Computed values

Ba4Ga2O (space group No. 11), neutral gallium self-interstitial, 28 atoms/cell
functional: r2SCAN
maximum host-atom displacement Δr_max: 1.621 angstrom